Computed values

Al5In2As6Sb in R3m, rhombohedral, +1.5% axial strain along [1-100] at fixed cross-section
functional: GGA-PBEsol
energy relative to the unstrained structure: 1.675 meV atom⁻¹
σ (uniaxial, tension positive): 1.525 GPa